{"compound": "KSn2I4Br", "space_group": "P21/c", "method": "DD-RSH-CAM with spin-orbit coupling", "theoretical energy band gap [eV]": 3.2}